Tl3FeCl5 (space group I4/mcm) was studied in r²SCAN+U, where its density equals 5.45 g/cm³ and its energy above competing phases equals 11 meV/atom.
CuBe2AlS4 (space group Pc) was studied in GGA-PBE, where its magnetic moment equals 0.0 μB/atom.
Tl7Fe2F11 (space group Imm2) was studied in r²SCAN+U, where its largest atomic moment equals 3.42 μB, its magnetisation equals 0.00 T and its lead of parallel spins over the best other order equals -24 meV per magnetic atom.
Mn4Si3S (space group R3) was studied in GGA-PBE, where its magnetic moment equals 0.2 μB/atom.
molybdenum pentafluoride (space group C2/m) was studied in r²SCAN+U, where its calculated least direct gap equals 1.89 eV.
Within HSE, TlLuF4 (space group Cmcm) is found to have a formation energy of -3.4 eV/atom.
VW4S8Cl2 (space group P3m1) was studied in r²SCAN+rVV10, where its largest atomic moment equals 2.27 μB, its magnetisation equals 0.00 T and its lead of parallel spins over the best other order equals -298 meV per magnetic atom.
Within r²SCAN, Fe4Ni5As5 (space group I-4) is found to have a volume of 15 Å³/atom.
Within r²SCAN+rVV10, KNi2NbO6 (space group P312) is found to have a calculated band gap of 1.3 eV.
rubidium hexafluorogermanate (space group P-3m1) was studied in r²SCAN, where its formation energy equals -3.0 eV/atom.
Be4SiN4 (space group P-43m) was studied in r²SCAN, where its magnetic moment equals 0.0 μB/atom.
Within r²SCAN, Al3BC (space group R3m) is found to have a bulk modulus of 150 GPa.